trirutile MgBi2O6 / DFT-r2SCAN / V/N 13 Å3/atom
AlMnGe (Fdd2) / DFT-r2SCAN / G-modulus 73 GPa / Young's modulus E 170 GPa
Cu2LiP2 (I4/mmm), (1 0 0) surface / DFT-r2SCAN / surface formation energy 0.8 J/m^2
Mg3Cr2S6 (P-31c) / DFT-r2SCAN / net spin moment 0.0 Bohr magnetons per atom
Sn6Fe6Zr (P6/mmm) / DFT-r2SCAN / density 8.50 g/cc / formation energy with respect to competing phases 59 meV per atom / cohesive energy (E_coh) 4.14 eV atom⁻¹ / D(EF) 0.23 per eV per atom
NiAs-type NiTe / the RPA on formation and cohesion (on r²SCAN's orbitals) / RPA cohesive energy 3.42 eV atom⁻¹ / compound formation energy from RPA total energies -0.185 eV atom⁻¹; vs observed: cohesive energy = 660 kJ/mol (heats of formation), formation enthalpy = -37.6 kJ/mol (NiAs type, 298 K)
Sc4SiS3 (I4/mmm) / the RPA on the bulk modulus (on r²SCAN's orbitals) / bulk modulus K calculated within the RPA 98.7 GPa
MnMgNa2O4 (P2/m) / r²SCAN+U / incompressibility 123 GPa
stannite-type InZn2CuSe4 / DFT-r2SCAN / net spin moment 0.0 Bohr magnetons per atom
Ti3ZnN (Cmcm), compare: mixture / DFT-PBEsol / volume V from the PBE functional revised for solids (PBEsol) 13.23 Å3/atom / PBEsol formation energy -0.993 eV atom⁻¹
Nb3Fe3Be2B (P-62m) / DFT-r2SCAN / ΔHf -0.2 eV atom⁻¹
ordered SnTe0.25S0.75 (Pm), (0 0 1) surface / r²SCAN+rVV10 / surface formation energy 0.3 J/m^2
YZr2N (Cmmm) / DFT-r2SCAN / density 5.95 g/cc / formation energy with respect to competing phases 84 meV per atom / cohesive energy (E_coh) 6.02 eV atom⁻¹ / D(EF) 0.84 per eV per atom
Cr2ZnO4 (Fd-3m) / DFT-r2SCAN / bulk modulus 200 GPa / G-modulus 76 GPa / Young's modulus E 203 GPa; vs observed: bulk modulus = 183.1 GPa (spinel)
Cr2Ag2O7 (P-1) / the RPA on formation and cohesion (on r²SCAN's orbitals) / compound formation energy from RPA total energies -1.24 eV atom⁻¹ / RPA cohesive energy 3.96 eV atom⁻¹; vs observed: formation enthalpy = -1218 kJ/mol, or -1.148 eV/atom (298 K)
Ir7Sc4Ge6 (Im-3m), (1 1 1) surface / DFT-r2SCAN / surface formation energy 1.8 J/m^2
Ca2NBr (R-3m) / derived from diffusion Monte Carlo on cohesion (with LDA's fixed nodes) and from the RPA on formation and cohesion (on r²SCAN's orbitals) / cohesive energy missed by the RPA 0.24 eV atom⁻¹
NbHf2Te2 (I4/mmm) / vdW-DF3-opt2 / ΔHf -0.6 eV atom⁻¹
Hf2CoIn (C2/m), (10-1) surface, no spin / DFT-r2SCAN / electron work function 4.2 eV
Ca3AsP2 (P-62m) / DFT-HSE06 / theoretical bandgap 0.9 eV
Cd8AuPd2 (Immm) / DFT-r2SCAN / ΔHf -0.2 eV atom⁻¹
MnGa2F6 (C2/c) / r²SCAN+U / V/N 15 Å3/atom
RhCu8 (I4/mmm), (100) surface / DFT-r2SCAN / surface formation energy 1.8 J/m^2
BeSr2O3 (C2/c) / DFT-r2SCAN / net spin moment 0.0 Bohr magnetons per atom
VSe4I (C2/c) / r²SCAN+D4 / ΔHf -0.4 eV atom⁻¹
Ni2UGe2 (I4/mmm) / DFT-r2SCAN / density 10.30 g/cc / formation energy with respect to competing phases 13 meV per atom / cohesive energy (E_coh) 5.03 eV atom⁻¹ / D(EF) 0.54 per eV per atom
Zn2Ni3Ca (Cmmm), (0 1 0) surface, spin polarization neglected / DFT-r2SCAN / surface formation energy 1.5 J/m^2
Mg2NbN3 (C2/c) / DFT-HSE06 / theoretical bandgap 1.9 eV
ludwigite-type Cu2FeO5B / r²SCAN+U / V/N 10 Å3/atom
Ga2ZnS4 (P-42m) / DFT-r2SCAN / incompressibility 58 GPa
popovite (Cu5O10As2) / DFT-HSE06 / theoretical bandgap 3.1 eV
VTiO3 (R3c) / DFT-r2SCAN / V/N 10 Å3/atom